## BaCaZnIn (space group F-43m), (110) surface, 8.3 Å film
PBEsol results
electronic density of states near the Fermi level (within about 0.2 eV): 0.854 states/eV per atom

## Ag4CuIn (space group P3m1)
AM05 results
electronic density of states near the Fermi level (within about 0.2 eV): 0.242 states/eV per atom

## ZrTiPd(101) surface (space group P4/mmm, tetragonal), thickness t = 12.2 Å
rev-vdW-DF2 results
electronic density of states near the Fermi level (within about 0.2 eV): 0.988 states/eV per atom

## Ta5Ga3(100) surface (space group I4/mcm, tetragonal), thickness t = 10.2 Å
r2SCAN+SOC results
electronic density of states near the Fermi level (within about 0.2 eV): 0.764 states/eV per atom

## CrZrCN(11-20) surface (space group R3m, rhombohedral), thickness t = 9.4 Å
PBEsol results
remark: not the ground state; doubtful
electronic density of states near the Fermi level (within about 0.2 eV): 0.462 states/eV per atom
spin polarization ratio near the Fermi energy: 3.75 %
largest local spin magnetic moment μ_spin: 1.627 μ_B

## ordered Zr0.5Ti0.5Pd(110) surface (space group P4/mmm, tetragonal), thickness t = 8.7 Å
PBEsol results
electronic density of states near the Fermi level (within about 0.2 eV): 1.105 states/eV per atom

## MgSc3Au2(101) surface (space group P4/mmm, tetragonal), thickness t = 13.0 Å
r2SCAN results
electronic density of states near the Fermi level (within about 0.2 eV): 0.879 states/eV per atom

## MoAl (space group P4/nmm, tetragonal)
HSEsol results
electronic density of states near the Fermi level (within about 0.2 eV): 0.356 states/eV per atom
mean magnitude of the group velocity on the Fermi surface: 5.922 10⁵ m/s